DFT results

1. wurtzite AlN (No. 186), complex of a substitutional Be impurity at the Al site and a substitutional Zr impurity at the Al site, defect charge of 0: DFT-r2SCAN (remark: such values missed their lab check) initial-state shift in N 1s core-electron binding energy (ΔCEBE) from its perfect-crystal value, for a single atom 1.2 Å from the defect center -0.13 eV, initial-state shift in N 1s core-electron binding energy (ΔCEBE) from its perfect-crystal value, for a single atom 1.9 Å from the defect center 0.14 eV, initial-state E_B(defective) − E_B(pristine) for N 1s, averaged over 2 atoms 2.7 Å from the defect center 0.20 eV, initial-state E_B(defective) − E_B(pristine) for N 1s, averaged over 2 atoms 2.8 Å from the defect center -0.46 eV, initial-state shift in N 1s core-electron binding energy (ΔCEBE) from its perfect-crystal value, for a single atom 3.4 Å from the defect center 0.40 eV